Computed values

the dissociation step *CH2NH → *CH2 + *NH on the (100) facet of HfN terminated by both Hf and N was studied in harmonic transition-state theory on rev-vdW-DF2 (remark: this method missed its lab check on barriers; the program warned about an electronic state), where its log10 of the forward rate constant in s⁻¹ at 200 °C equals -0.3, its log10 of the forward rate constant in s⁻¹ at 300 °C equals 2.1, its log10 of the forward rate constant in s⁻¹ at 400 °C equals 3.8, its log10 of the reverse rate constant in s⁻¹ at 300 °C, per site at unit coverages equals 5.7 and its log10 of the reaction probability per gas-surface collision at 300 °C equals 0.0.

Within rev-vdW-DF2, HNMe2 adsorbed on bare C54-TiSi2(001) (molecular adsorption, coverage 0.64 nm⁻²) (remark: the thin slab distorts; the surface is metastable, as it has a lower form) is found to have a closest bonding distance of adsorbate N to surface Ti of 2.30 Å.

Within CCSD(T)//ωB97X-D3(BJ), the gas-phase reaction e + CF2 → CF + F⁺ + 2e is found to have a thermochemical threshold at 0 K of 22.61 eV.

An O atom (bonded to 1 In and 2 Ga; to 2 In and 2 Ga without the defect; 3.06 Å from the defect) at interstitial H (charge -1; as H on metal; nearest metals Zn at 1.6 Å, Zn at 1.7 Å, In at 3.2 Å, In at 3.2 Å and Ga at 3.3 Å) in glassy InGaZnO4 was studied in HSE06 on r2SCAN geometries (remark: such values missed their lab check; a learned potential made the glass; usually not the lowest form at this charge), where its C_Q(¹⁷O) equals 3.67 MHz.